First-principles data

According to rev-vdW-DF2, *HCOOH → *CHOH + *O on CH$_2$CHCH$_2$*-precovered Rh(211), 2.8 CH$_2$CHCH$_2$* nm⁻² (cell cross-section 1.07 nm^2) (remark: this method missed its lab check on clean surfaces' barriers; the barrier may be too high, as the path starts above the reactants' lowest state; the layer rearranges into a higher form than its reference, and a lower one may exist) has a forward barrier E$_a$,fwd, referenced to the adsorbed reactant of 1.11 eV, an energy of the activated complex relative to the reactant in the gas phase of 0.53 eV and a change in apparent activation energy relative to the clean surface, both measured from the gas phase of 0.63 eV.
At the RPBE//rev-vdW-DF2 level, CH$_3$OH* → CH$_3$O* + H* on acac-precovered Ru(10-15) (1.8 acac/nm²) (1.69 nm² cell, acac: acetylacetonate) (remark: the barrier may be too high, as the path starts above the reactants' lowest state) shows a forward barrier E$_a$,fwd, referenced to the adsorbed reactant of 0.90 eV and a transition-state energy relative to the separately adsorbed products of 1.41 eV.
According to rev-vdW-DF2, SiH$_3$CH$_3$(ads) → SiH$_2$CH$_3$(ads) + H(ads) on C54 TiSi$_2$(111) (Si termination, CH$_3$ precoverage 10.3 nm⁻²) (cell cross-section 1.36 nm^2) (remark: this method missed its lab check on clean surfaces' barriers; the surface itself rearranges; the layer rearranges into a lower form than its reference; the layer has a lower arrangement that the search missed; the barrier may be too high, as the path starts above the reactants' lowest state; counts from the reactant's rearranged layer; may include a further rebuilding of the surface) has a forward barrier E$_a$,fwd, referenced to the adsorbed reactant of 2.26 eV.
At the r²SCAN+rVV10//rev-vdW-DF2 level, the bond scission step Ni(CH$_2$CHCH$_2$)$_2$* → Ni(CH$_2$CHCH$_2$)(CH$_2$CHCH)* + H* on the Al/Ni-terminated (110) facet of NiAl decorated with Al adatoms at 12.8 nm⁻² (cell cross-section 0.94 nm^2) (remark: the same calculation in rev-vdW-DF2 missed its lab check on clean surfaces' barriers; the surface itself rearranges) shows a forward barrier E$_a$,fwd, referenced to the adsorbed reactant of 0.96 eV and an energy of the activated complex relative to the reactant in the gas phase of -1.09 eV.
According to r²SCAN+rVV10//rev-vdW-DF2, CH$_3$CH$_2$I* → CH$_2$CH$_2$I* + H* on Ir(111) with 2.5 Me-amd per nm² (1.61 nm² cell, Me-amd: N,N'-dimethylacetamidinate) (remark: the same calculation in rev-vdW-DF2 missed its lab check on clean surfaces' barriers) has a forward barrier E$_a$,fwd, referenced to the adsorbed reactant of 0.80 eV, a transition-state energy relative to the separately adsorbed products of 1.01 eV and an energy of the activated complex relative to the reactant in the gas phase of -0.11 eV.
According to r²SCAN+rVV10//rev-vdW-DF2, the reaction Cu(P(CH3)3)(Cp)* → Cu(P(CH3)3)* + (Cp)* on Al-terminated θ-CuAl2(001) precovered with 2.7 CH3CH(CH2)CH3 per nm² (cell cross-section 1.83 nm^2) (remark: the same calculation in rev-vdW-DF2 missed its lab check on clean surfaces' barriers; the surface itself rearranges; a bond is so stretched that an adsorbate may be little more than its pieces; the layer rearranges into a higher form than its reference, and a lower one may exist; the saddle has no imaginary mode on a rigid slab; the search may have missed a lower arrangement of the layer) has a forward barrier E$_a$,fwd, referenced to the adsorbed reactant of 0.27 eV.
At the RPBE//rev-vdW-DF2 level, the dissociation of adsorbed SiCl$_2$F into adsorbed SiClF and Cl on the Co/Si-terminated CoSi$_2$(110) surface shows a forward barrier E$_a$,fwd, referenced to the adsorbed reactant of 0.17 eV.
At the rev-vdW-DF2 level, Al(CH$_3$CH(CH$_2$)CH$_3$)2* dissociation to Al(CH$_3$CH(CH$_2$)CH$_3$)* + CH$_3$CH(CH$_2$)CH$_3$* on the mixed Al/Ru termination of RuAl(110) (remark: this method missed its lab check) shows a forward barrier E$_a$,fwd, referenced to the adsorbed reactant of 0.16 eV.